Calculated properties

## Ba2HfTaO6 (space group Fm-3m, No. 225)
mBEEF results
computed band gap: 0.0 eV

## Ga2AsBi (space group R3m)
DFT (PBEsol) results
remark: doubtful; metallic, and in good metals electrons carry most of the heat; the lattice part leaves out scattering by electrons, so may be too high
mean lattice thermal conductivity at 300 K: 8.394 W/(m K)
lattice thermal conductivity along the c axis at 300 K: 6.901 W/(m K)
mean lattice thermal conductivity at 300 K with a single isotope of each element: 8.446 W/(m K)

## RbPbTlBr6 (space group P312, No. 149)
r2SCAN+rVV10 results
hole mass (harmonic mean over directions): 2.872 m_e

## 3R-MoS2 (space group R3m)
PBEsol+DMFT results
largest lasting moment of a d shell in the paramagnet: 0.000 μB
largest instantaneous moment of a d shell: 1.720 μB

## BaCdCu2O4 (space group Cmmm)
DFT (PBEsol) results
remark: doubtful: the cell and its end members may not have kept one structure
energy of mixing from BaCu3O4 and BaCd3O4 in the Cmmm structure: 57.75 meV/atom

## Si2S3O (space group C2, No. 5), +1% biaxial strain in the (010) plane
rSCAN results
computed smallest direct gap: 3.790 eV

## Be2Zn3S4Se (space group I-4m2, No. 119), +2.4% shear strain between [100] and [001]
evGW0@r2SCAN results
computed smallest direct gap: 4.305 eV

## Mo2Si (space group I4/mmm, No. 139)
DFT-LDA results
volume: 14 Å³/atom

## Li2SnI6 (space group R-3)
HSE06+D3 results
remark: without LO-TO splitting
highest zone-center phonon: 240 cm-1

## ScNbW4 (space group F-43m, No. 216)
r2SCAN meta-GGA results
resistivity at 300 K: 11 μΩ cm

## CsSiS3 (space group P-1, No. 2), -1.5% uniaxial strain along [100]
DFT (PBEsol) results
remark: without LO-TO splitting
highest zone-center phonon: 551 cm-1

## wurtzite ZnSe (space group P63mc)
DFT (PBEsol) results
computed band gap: 1.3 eV
experiment: band gap 2.8 eV (wurtzite, 300 K, direct)

## Ba2CuSeO6 (space group Fm-3m, No. 225)
PET-OMat-S (machine-learned potential) results
remark: without LO-TO splitting
highest zone-center phonon: 452 cm-1

## Nb3CuN (space group Pm-3m, No. 221)
r2SCAN+D3(BJ)-ATM+SOC results
density of states within about 0.2 eV of the Fermi level: 0.844 states/eV per atom

## KNi2Se2 (space group I4/mmm), at 8 GPa
DFT-LDA results
density of states within about 0.2 eV of the Fermi level: 0.937 states/eV per atom

## ordered Cs0.5K0.25Rb0.25AuSe (space group Imm2, No. 44), -2% uniaxial strain along [100]
DFT (PBEsol) results
mean electronic relative permittivity: 4.977
long-wavelength refractive index (mean over directions): 2.231